[r2SCAN+rVV10] clean surface of InGaZnO4 in the amorphous phase, surface Zn atom (bonded to 3 O, and to F of the adsorbate; 1.6 Å below the adsorbate-free surface's top heavy atom) beside intact adsorbed BF3, surface coverage 0.86 nm⁻² (remark: one small patch, and a learned potential made the glass): length of the shortest zinc–oxygen bond = 1.89 Å, maximum Zn–O bond length = 2.02 Å, Zn–F bond length to the adsorbate = 2.02 Å